Computed values

When the aqueous [CoCl(H₂O)₅]²⁺ ion (octahedral, singlet) is calculated with ωB97M-V/SMD//B3LYP-D4 with no outer waters, the bond order between cobalt and chlorine from Wiberg analysis is 0.60, the lowest Co–OH2 Wiberg bond index is 0.27 and the max Wiberg BO for Co–aqua bonds is 0.35.